Computed values

| Crystal | Case | Functional | Remark | Result |
|---|---|---|---|---|
| Si0.5Ge0.5(100)-(2×1):H (1 H per dimer atom) | reaction Si-H* + GeCl4 → Si-Cl* + GeHCl3, 1.22 nm² surface unit cell | r2SCAN+rVV10 | one random arrangement of the alloy | d_TS(Si–Cl) of the bond formed in the reaction 2.73 angstrom; d_TS(Ge–H) of the bond formed in the reaction 1.66 angstrom; Si–H separation at the saddle point for the bond that breaks 1.69 angstrom; lower bound on ν_imag of the transition state 143 cm^-1 |
| Si(100)-2×1 fully covered by H–Si–Si–NH2 dimers with the same orientation along the row | reaction Si-H* + MoCl5 → Si-Cl* + MoHCl4, 1.18 nm² surface unit cell | r2SCAN+rVV10 | - | d_TS(Si–Cl) of the bond formed in the reaction 2.22 angstrom; d_TS(Mo–H) of the bond formed in the reaction 1.75 angstrom; Si–H separation at the saddle point for the bond that breaks 2.04 angstrom; lower bound on ν_imag of the transition state 58 cm^-1 |